First-principles data

At the optB88-vdW//rev-vdW-DF2 level, the reaction Rh(hfac)(CO)2* → Rh(CO)2* + hfac* on Rh(111) precovered with 2.5 I per nm² (1.57 nm² cell, hfac: hexafluoroacetylacetonate) (remark: the same calculation in rev-vdW-DF2 missed its lab check on clean surfaces' barriers; the barrier may be too high, as the path starts above the reactants' lowest state) shows an activation barrier from the adsorbed reactant of 1.02 eV and an energy of the transition state relative to the gas-phase reactant of -2.34 eV.

At the optB88-vdW//rev-vdW-DF2 level, the reaction IrF6* → IrF5* + F* on Ir(211) precovered with 3.7 B per nm² (1.09 nm² cell) (remark: the same calculation in rev-vdW-DF2 missed its lab check on clean surfaces' barriers; further bonds break past the saddle) shows an activation barrier from the adsorbed reactant of 0.08 eV and an energy of the transition state relative to the gas-phase reactant of -4.36 eV.